We ran SevenNet-l3i5 (machine-learned potential) on a (0001)-oriented InScO$_{3}$ surface [R$\bar{3}$] (9.6 Å film) and found that its surface energy is 1.00 J/m².

When a neutral silicon vacancy defect (VSi) (site 2 of 3) in Ge$_{5}$Si$_{3}$ [P3m1] (32-atom cell) is calculated with mBJ, the net spin moment of the cell is 0.001 μB and the largest spin moment on one atom is 0.000 μB.